Simulation summary

Calculations on Li on Hf's site in monoclinic HfO2 [P21/c] (net spin 1 μB at charge -2 and 0 μB at charge -3) with HISS (remark: one charge is never the lowest (negative U); the host also self-traps holes; from an extrapolated curve; such barriers missed their lab check, and real ones can be far lower) yield a classical capture barrier from the configuration-coordinate curves (hole capture at charge -3) of 0.05 eV.